Calculated properties

1. monoclinic CsKGe<sub>2</sub>H<sub>6</sub> [Pm, monoclinic], in the RbKGe<sub>2</sub>H<sub>6</sub> lattice: DFT-PBEsol K<sub>0</sub> 18 GPa
2. AuCo2InSn4 [P-3m1]: MACE-MPA-0 (machine-learned potential) K<sub>0</sub> 81 GPa
3. In6Se5S [P3m1]: r2SCAN+D3(BJ) K<sub>0</sub> 27 GPa
4. orthorhombic ScMnGe [Pnma, orthorhombic]: DFT-PBEsol (remark: not the ground state) K<sub>0</sub> 103 GPa